* perovskite strontium ferrate(IV), transition: Curie: PBE force theorem, mean field mean-field Curie temperature from the magnetic force theorem 918 K
* FePdCu (space group Imm2), transition: Curie: PBE force theorem, mean field mean-field Curie temperature from the magnetic force theorem 1162 K
* Fe3Co4Ge (space group Im-3m), transition: Curie: PBE force theorem, mean field mean-field Curie temperature from the magnetic force theorem 1724 K
* Heusler Co2MnSi (space group Fm-3m), transition: Curie: PBE force theorem, mean field mean-field Curie temperature from the magnetic force theorem 1305 K